HfO2 (P42/nmc), (100) surface, 10.8 Å film by PBE0@PBE => calculated direct gap E<sub>g</sub>,dir 6.399 eV; vs experimental value: bulk HfO2 (phase not stated): smallest direct gap 5.9 eV
C15 HfCo<sub>2</sub>, neutral Co vacancy, 24 atoms per supercell by PBE => density of electronic states g(E) within roughly 0.4 eV on either side of the Fermi level 1.277 states/eV per atom, spin polarization around the Fermi energy -31.65 %, net magnetic moment of the simulation cell (spin only) 8.939 Bohr magnetons, largest atomic spin magnetic moment 0.781 Bohr magnetons
Hf2TiS6 (C2/m), I substituting for S (next to 2 Hf and 1 Ti), 1 in 18 by PBE+D3(BJ) => calculated width of the largest electronic gap close to E<sub>F</sub> 0.596 eV, calculated highest occupied to lowest unoccupied eigenvalue gap 0.000 eV
orthorhombic zirconium molybdenum titanium sulfide ZrMoTi<sub>6</sub>S<sub>16</sub> (Immm) by r²SCAN => cell volume per atom 20 Å³/atom
CsTlI2 (P-3m1, No. 164), (10-10)-oriented surface, 9.0 Å thin film by HSE06@PBE => E<sub>vac</sub> − E<sub>VBM</sub> 6.1 eV
indium monoantimonide, slab cut parallel to the (110) plane, ≈9-Å-thick layer by HSE06@PBE => conduction band minimum below the vacuum level 3.6 eV
InGaPAs (P3m1), (11-20) surface, 8.1 Å film by PBE => E<sub>vac</sub> − E<sub>VBM</sub> 5.3 eV
VMn (Pm-3m), Mo substituting for Mn, 25% Mo by PBE => density of electronic states g(E) within roughly 0.4 eV on either side of the Fermi level 0.568 states/eV per atom, spin polarization around the Fermi energy -14.31 %, net magnetic moment of the simulation cell (spin only) 0.590 Bohr magnetons
γ-gallium monoselenide (R3m), 2D sheet, 1-layer slab by r2SCAN+D4 => conduction band minimum below the vacuum level 3.5 eV; vs experimental value: GaSe (phase not stated): electron affinity 3.35 eV
rock salt hafnium(III) nitride (001) surface, t<sub>film</sub> = 6.8 Å by PBE => average nearest-neighbor distance 2.210 Å, film thickness measured between the outermost atomic centers 4.730 Å, minimum nearest-neighbour distance 2.142 Å
monoclinic ScB<sub>7</sub>N<sub>8</sub> (Cm), neutral N vacancy (site 7 of 8), 48 atoms per supercell by PBE+D2 (remark: doubtful) => net magnetic moment of the simulation cell (spin only) 1 Bohr magnetons
orthorhombic barium metatitanate (Amm2), Sr at the Ba position, 1 of 8 replaced by PET-MAD-S 1.6 (machine-learned potential) => substitutional energy -0.1 eV
GePb2 (I-4m2), (100) surface, 9.3 Å film by PW91 (remark: doubtful) => density of electronic states g(E) within roughly 0.2 eV on either side of the Fermi level 0.464 states/eV per atom
monoclinic Cd<sub>3</sub>SSe<sub>2</sub> (Cm), neutral Cd vacancy (site 4 of 6), 36 atoms per supercell by PBEsol (remark: doubtful) => net magnetic moment of the simulation cell (spin only) 0.341 Bohr magnetons, largest atomic spin magnetic moment 0.054 Bohr magnetons
orthorhombic intermetallic Ti<sub>2</sub>ZnSn (Pmmm), neutral Sn vacancy, 32 atoms per supercell by PBEsol => average outward movement of the atoms coordinating the defect site -0.045 Å, largest host-atom relaxation distance 0.150 Å
Ge3Hf3N8 (C2) by LDA => cell volume per atom 12 Å³/atom